DFT results

Mo2Ir (space group P-6m2) by optB88-vdW -> density of states within about 0.2 eV of the Fermi level 0.904 states/eV per atom
Pb₄SnSTe₄ (space group R3̄m), (101̄0) biaxial strain, ε∥ = +2%, ε⊥ = 0 by r²SCAN (remark: without LO-TO splitting) -> highest zone-center phonon 177 cm-1
Rh₃Ni (space group P6̄m2) by LDA (remark: not the ground state; doubtful) -> computed band gap 0.00 eV
Y3InS (space group Pm-3m) by HSE06 -> computed band gap 0.00 eV
AlB2-type MnB₂ (space group P6/mmm) by RPA@PBEsol (remark: doubtful: it includes the strain energy of another functional's geometry) -> formation energy -0.30 eV/atom [measured: formation enthalpy = -94.1 kJ/mol (hexagonal, 298.15 K)]
HfZrGe (space group P4/nmm) by BEEF-vdW -> volume 20.1 Å³/atom
CdY2SiO6 (space group R-3) by AM05 -> volume 11.7 Å³/atom
HfZr₂Cu (space group P4/mmm), under biaxial strain of +0.8% in the (001) plane by HSE06 (remark: without LO-TO splitting) -> highest zone-center phonon 169 cm-1
TiNbRu₂ (space group P4/mmm) by HSE06 -> volume 14.9 Å³/atom
AuGaSeTe (space group Cc) by PBEsol -> density 7.359 g/cm³, mean distance to the nearest neighbour 2.525 Å, lattice constant a 8.545 Å, lattice constant b 8.507 Å, lattice constant c 7.197 Å, β of the conventional cell 125.3 °
Zr3Mn3Co3SiGe2 (space group Imm2) by LDA (remark: doubtful: the gap is so narrow that the bands may be crossed or inverted) -> computed band gap 0.05 eV
ScGe (space group P2₁/m) by PBEsol -> density of states within about 0.4 eV of the Fermi level 0.511 states/eV per atom
Ba₂ZrPbO₆ (space group Fm3̄m) by r²SCAN -> electron effective mass 0.38 m_e
ordered LiTe₀.₂₅S₀.₇₅ (space group P1) by r²SCAN -> density 2.565 g/cm³, mean distance to the nearest neighbour 2.388 Å, lattice constant a 4.410 Å, lattice constant b 5.911 Å, lattice constant c 6.463 Å, mean distance from S to its nearest neighbour 2.259 Å
BaRuIrGe₂ (space group I4̄m2) by HSE06 -> computed band gap 0.00 eV
Ni₃Ga₂Ge (space group P3̄m1) by PBEsol (remark: doubtful) -> Drude plasma energy (along c) 5.594 eV
Cu₂CaSiSe₄ (space group I4̄2m) by TASK -> hole mass (harmonic mean over directions) 0.813 m_e
ordered Zr₀.₅Hf₀.₅Se₂ (space group P2/m) by HSE06 -> computed band gap 1.03 eV
ZrTaB4 (space group Immm) by MS2 -> density of states within about 0.2 eV of the Fermi level 0.238 states/eV per atom
Cu₂ZnZrSe₄ (space group I4̄2m) by HSE06 -> computed smallest direct gap 1.803 eV
V₂PdCu (space group P4/mmm) by PBEsol -> elastic Debye temperature 451.4 K
ZrC (space group P6/mmm) by PBEsol -> formation energy -0.19 eV/atom [measured: ZrC (Fm-3m): formation enthalpy = -45 kcal/mol, or -0.976 eV/atom (298 K)]
InAl4PAs4 (space group Cm) by PBEsol -> hole mass (harmonic mean over directions) 0.242 m_e
Sr2CuGa (space group R3m) by PBEsol -> volume 31.9 Å³/atom